DFT results

Within Boltzmann transport at a constant relaxation time (r2SCAN's bands fitted to HSE06's, with spin-orbit coupling), Li3Sb in Fm-3m (temperature: 600, bands: hse06, doping: 21) is found to have a Seebeck coefficient at 600 K and an electron concentration of 10²¹ cm⁻³ in the constant relaxation time approximation of -50 uV/K, a conductivity mass for n-type doping of 10²¹ cm⁻³ at 600 K of 0.42 m₀, a Fermi surface complexity factor at an electron concentration of 10²¹ cm⁻³ and 600 K of 2.8, a (S²σ)_max for electron doping (CRTA, τ = 10 fs, T = 600 K) of 22.6 μW/(cm K²), a doping-optimised n-type power factor along the most favourable axis at 600 K for a 10 fs scattering time of 22.6 μW/(cm K²) and a best-to-worst-axis S²σ ratio at 600 K, at the electron concentration that maximises the best-axis S²σ of 1.0.